{"formula": "additional He atom in a-Ti42Si8N50", "case": "mean over cells, most stable site half filled in equilibrium with ideal He gas", "xc": "PBEsol on rescaled r2SCAN geometries", "remark": "not checked against measurements; a cell of the glass isn't fully settled; a most stable site has a host atom moved to another place, and a lower one may have been missed; a learned potential made the glass", "base-10 logarithm of the gas pressure in bar at 25 °C": 12.2, "base-10 logarithm of the gas pressure in bar at 100 °C": 10.9, "base-10 logarithm of the gas pressure in bar at 400 °C": 8.4}
{"formula": "additional O atom in a-Mo36Si18N46", "case": "averaged over models, preferred site half filled, in equilibrium with ³O2 as an ideal gas", "xc": "PBEsol on rescaled r2SCAN geometries", "remark": "not checked against measurements; a most stable site has a host atom moved to another place, and a lower one may have been missed; a learned potential made the glass", "base-10 logarithm of the gas pressure in bar at 25 °C": -100.5, "base-10 logarithm of the gas pressure in bar at 100 °C": -78.4, "base-10 logarithm of the gas pressure in bar at 400 °C": -39.2}
{"formula": "additional O atom in a-TaB2", "case": "averaged over models, preferred site half filled, in equilibrium with ³O2 as an ideal gas", "xc": "r2SCAN", "remark": "not checked against measurements; a most stable site has a host atom moved to another place, and a lower one may have been missed; a learned potential made the glass", "base-10 logarithm of the gas pressure in bar at 25 °C": -72.7, "base-10 logarithm of the gas pressure in bar at 100 °C": -56.1, "base-10 logarithm of the gas pressure in bar at 400 °C": -26.8}
{"formula": "additional H atom in a-Ti47N33O20", "case": "for 50% equilibrium filling of the most stable site under ideal H2 gas, averaged over the simulated samples", "xc": "PBEsol on rescaled r2SCAN geometries", "remark": "not checked against measurements; a learned potential made the glass", "base-10 logarithm of the gas pressure in bar at 25 °C": -13.1, "base-10 logarithm of the gas pressure in bar at 100 °C": -9.1, "base-10 logarithm of the gas pressure in bar at 400 °C": -1.9}
{"formula": "additional Cl atom in a-W2N", "case": "for 50% equilibrium filling of the most stable site under ideal Cl2 gas, averaged over the simulated samples", "xc": "PBEsol on rescaled r2SCAN geometries", "remark": "not checked against measurements; the glass itself settled at a site, which makes this unsure; a cell of the glass isn't fully settled; a most stable site has a host atom moved to another place, and a lower one may have been missed; a learned potential made the glass", "base-10 logarithm of the gas pressure in bar at 25 °C": 9.3, "base-10 logarithm of the gas pressure in bar at 100 °C": 9.4, "base-10 logarithm of the gas pressure in bar at 400 °C": 9.3}
{"formula": "additional He atom in a-Ti35Al15N50", "case": "mean over cells, most stable site half filled in equilibrium with ideal He gas", "xc": "r2SCAN", "remark": "not checked against measurements; the glass itself settled at a site, which makes this unsure; a most stable site has a host atom moved to another place, and a lower one may have been missed; a learned potential made the glass", "base-10 logarithm of the gas pressure in bar at 25 °C": 17.3, "base-10 logarithm of the gas pressure in bar at 100 °C": 15.0, "base-10 logarithm of the gas pressure in bar at 400 °C": 10.9}
{"formula": "additional Cl atom in a-TiN", "case": "for 50% equilibrium filling of the most stable site under ideal Cl2 gas, averaged over the simulated samples", "xc": "r2SCAN", "remark": "not checked against measurements; the glass itself settled at a site, which makes this unsure; a most stable site has a host atom moved to another place, and a lower one may have been missed; a site's energy may be too low, if the glass itself settled; a learned potential made the glass", "base-10 logarithm of the gas pressure in bar at 25 °C": -54.7, "base-10 logarithm of the gas pressure in bar at 100 °C": -41.8, "base-10 logarithm of the gas pressure in bar at 400 °C": -19.2}
{"formula": "additional N atom in a-W2C", "case": "for 50% equilibrium filling of the most stable site under ideal N2 gas, averaged over the simulated samples", "xc": "PBEsol on rescaled r2SCAN geometries", "remark": "not checked against measurements; a most stable site has a host atom moved to another place, and a lower one may have been missed; a learned potential made the glass", "base-10 logarithm of the gas pressure in bar at 25 °C": -35.2, "base-10 logarithm of the gas pressure in bar at 100 °C": -26.3, "base-10 logarithm of the gas pressure in bar at 400 °C": -10.5}